Calculated properties

Ge, C_{i} center, at the measured lattice, charge +1, spin 1/2, about C2v symmetry, nucleus: Ge with 4 Ge at 2.43 to 2.45 Å, 3.44 Å from the atom with the most spin, mean of 4 alike by HSE06 → Voronoi spin population of the atom 0.028 electrons, spin-up minus spin-down s occupation in the atom's PAW sphere 0.004 electrons, atomic p spin population ρp (PAW sphere) 0.015 electrons, atomic d spin population ρd (PAW sphere) 0.001 electrons
cubic Y2O3, Hf_{Y} center, charge 0, spin 1/2, on the Y site with 6 O at a mean 2.28 Å, about C1 symmetry, nucleus: Y with 6 O at 2.24 to 2.38 Å, 3.82 Å from the atom with the most spin by PBEsol on HSE06 geometries → Voronoi spin population of the atom 0.141 electrons
Si, Au_{Si}–Ga_{Si} complex, charge -1, spin 1/2, about Cs symmetry, nucleus: Si with 3 Si at 2.34 to 2.37 Å and 1 Ga at 2.39 Å, 4.49 Å from the atom with the most spin, mean of 2 alike by PBEsol on HSE06 geometries → Voronoi spin population of the atom 0.021 electrons
beta-Si3N4, Hf_{Si}–P_{Si} complex, charge 0, spin 1/2, about C1 symmetry, nucleus: Si with 4 N at 1.72 to 1.78 Å, 2.88 Å from the atom with the most spin by PBEsol on HSE06 geometries (remark: this charge is never the stable one) → Voronoi spin population of the atom 0.140 electrons
ZrSiO4 [I41/amd], P on Si's site next to interstitial H, charge -1, spin 1/2, about C1 symmetry, nucleus: Si with 4 O at 1.62 to 1.63 Å, 3.01 Å from the atom with the most spin by HSE06 (remark: this charge is never the stable one) → Voronoi spin population of the atom 0.000 electrons
zinc-blende SiGe [F-43m], Se on Si's site, an ordered alloy, charge +1, spin 1/2, about Td symmetry, nucleus: Ge with 3 Si at 2.38 to 2.39 Å and 1 Se at 2.60 Å, with the most spin, mean of 4 alike by DD-PBE0 on HSE06 geometries → Voronoi spin population of the atom 0.116 electrons
zinc-blende SiC, Rh_{Si} center, 3C polytype, charge 0, spin 1/2, about C3v symmetry, nucleus: Si with 4 C at 1.86 to 1.89 Å, 3.12 Å from the atom with the most spin, mean of 3 alike by r2SCAN on HSE06 geometries → Voronoi spin population of the atom 0.021 electrons
InP, Ga_{P} center, charge 0, spin 1, about C3v symmetry, nucleus: In with 1 Ga at 2.54 Å and 3 P at 2.57 Å, 2.54 Å from the atom with the most spin by r2SCAN on HSE06 geometries (remark: the ground state is unsure) → Voronoi spin population of the atom 0.001 electrons
GaN, Cd_{Ga}–Fe_{Ga} complex, charge -1, spin 5/2, about Cs symmetry, nucleus: Fe with 4 N at 1.90 to 1.99 Å, part of the defect and with the most spin by r2SCAN on HSE06 geometries → Voronoi spin population of the atom 3.970 electrons
baddeleyite-type HfO2, Nb_{Hf}–H_{i} complex, charge -1, spin 1/2, about C1 symmetry, nucleus: Hf with 7 O at 2.07 to 2.26 Å, 3.5 Å from the atom with the most spin by DD-PBE0 on HSE06 geometries → Voronoi spin population of the atom 0.003 electrons
zinc-blende GaP [F-43m], Si on Ga's site next to a vacancy of Ga, charge 0, spin 1, about Cs symmetry, nucleus: P with 4 Ga at 2.36 to 2.39 Å, 3.85 Å from the atom with the most spin, mean of 2 alike by HSE06 → Voronoi spin population of the atom 0.040 electrons, spin-up minus spin-down s occupation in the atom's PAW sphere 0.002 electrons, atomic p spin population ρp (PAW sphere) 0.024 electrons
hafnon (HfSiO4), Fe_{Hf} center, charge 0, spin 3, about C1 symmetry, nucleus: Hf with 8 O at 2.07 to 2.29 Å, 3.83 Å from the atom with the most spin by HSE06 (remark: the ground state is unsure) → Voronoi spin population of the atom -0.011 electrons, atomic p spin population ρp (PAW sphere) -0.001 electrons, atomic d spin population ρd (PAW sphere) -0.011 electrons